HSE gives substitutional phosphorus on the oxygen site in corundum-type Ga2O3 a P displacement from the ideal lattice site, charge state +5 of 1.85 Å.